Simulation summary

Within DFT-HSE06, MgCd2ZnSSe3 (Pm) is found to have an average distance from the Zn site to its 4 nearest neighbors of 2.482 angstrom.